At the DFT (r2SCAN) level, Ti4CrBi2 [I4/mcm, no. 140] shows a shear modulus of 49 GPa and an elastic modulus of 119 GPa.
According to DFT (r2SCAN), the (114) Sc2TiPt3 surface [Immm, no. 71] has a surface energy γ of 1.7 J/m2.
At the r2SCAN+rVV10 level, tetragonal BaO2 shows a shear modulus of 42 GPa and an elastic modulus of 107 GPa.
According to hybrid DFT (HSE06), CaTiO3 [R-3, no. 148] has a calculated bandgap of 5.4 eV. As measured, CaTiO3 (Pnma) has a band gap of 3.5 eV (approximate value).
At the DFT (r2SCAN) level, the (22-1) Zr5O2 surface [C2/c, no. 15] shows a surface energy γ of 1.8 J/m2.
At the DFT (r2SCAN) level, the (111) K2SnTe3 surface [Cmce, no. 64] shows a surface energy γ of 0.3 J/m2.
At the DFT (r2SCAN) level, GdHg5 [P-62m, no. 189] shows a ρ_calc of 13.35 g/cc, a formation energy with respect to competing phases of 20 meV/atom, an energy of cohesion of 1.31 eV/atom and a density of states at the Fermi energy of 0.35 per eV per atom.
At the DFT (r2SCAN) level, Fe5Ga2Si [P4/mmm, no. 123] shows a total magnetic moment per atom of 0.0 Bohr magnetons per atom.
At the DFT (r2SCAN) level, the (116) Ca2Rh3P3 surface [Immm, no. 71] shows a surface energy γ of 1.1 J/m2.
According to the study of doping limits (r2SCAN, against HSE06's band edges), Cu2MgSnSe4 [I-42m, no. 121] has a p-type pinning level E_pin − E_VBM of 0.21 eV and an n-type doping limit below the CBM of 0.25 eV.
At the DFT (r2SCAN) level, V3MnIr4 [Cmmm, no. 65] shows a ρ_calc of 14.76 g/cc, a formation energy with respect to competing phases of 29 meV/atom, an energy of cohesion of 6.26 eV/atom and a density of states at the Fermi energy of 0.64 per eV per atom.
At the DFT (r2SCAN) level, VP4 [C2/c] shows a total magnetic moment per atom of 0.0 Bohr magnetons per atom.
According to r2SCAN+rVV10, RbSbTe2 [R-3m] has a bulk modulus B0 of 30 GPa.
At the DFT (r2SCAN) level, the (001) HfCu2 surface [I4/mmm, no. 139] shows a work function φ of 4.8 eV.
At the DFT (r2SCAN) level, Sr2NiTaO6 [I4/m, no. 87] (remark: the magnetic order is undecided) shows a largest atomic magnetic moment of 0.91 μB, a saturation magnetization of 0.10 T, an absolute DOS spin polarization at EF of 100 % and a ferromagnetic stabilization energy relative to the lowest competing magnetic order of 0.0 meV per magnetic atom.
At the DFT (r2SCAN) level, CaHfN2 [R-3m, no. 166] (without spin polarization) shows a volume of 13 A^3/atom.